DFT results

According to DFT (r2SCAN), Ga5Al3GeO14 in R3, #146 has a volumetric mass density of 5.25 g/cc, an E_hull (compound itself excluded from the hull) of 50 meV/atom and an energy of cohesion of 5.39 eV per atom.
At the DFT (r2SCAN) level, TcSi in Pm-3m, #221 shows a formation energy from the elements of -0.42 eV per atom.
According to DFT (r2SCAN), NbW2B3 in Cmcm, #63 has a volumetric mass density of 12.81 g/cc, an E_hull (compound itself excluded from the hull) of 2 meV/atom, an energy of cohesion of 7.37 eV per atom and a density of states at the Fermi level of 0.31 per eV per atom.
According to r2SCANh, Ag12Ir11SbS24 in P-3m1 has a volumetric mass density of 7.47 g/cc and an E_hull (compound itself excluded from the hull) of 30 meV/atom.